harmonic transition-state theory on RPBE//rev-vdW-DF2 gives the reaction Ni(iPr-amd)2* → Ni(iPr-amd)* + iPr-amd* on Ni/Si-terminated NiSi(111) precovered with 3.9 Cl per nm² (1.54 nm² cell, iPr-amd: N,N'-diisopropylacetamidinate) (remark: the surface itself rearranges; the layer rearranges into a higher form than its reference, and a lower one may exist; an adsorbed state may be short-lived; the saddle has no imaginary mode on a rigid slab; the search may have missed a lower arrangement of the layer; may be too fast, as any rise to the separated fragments isn't counted; the reactant is unbound in this method, so this means little) a log10(k1/s⁻¹), forward step, T = 200 °C of 1.3, a log10(k1/s⁻¹), forward step, T = 300 °C of 2.9 and a log10(k1/s⁻¹), forward step, T = 400 °C of 4.1.